Computed values

Crystal; Symmetry; Functional; Remark; Result
Cs2Na2SeTe; P4mm; vdW-DF; -; volume 39 Å³/atom
Ni2PdSn; P4/mmm; DFT-PBEsol; doubtful; phonon-limited resistivity at 300 K 38 μΩ cm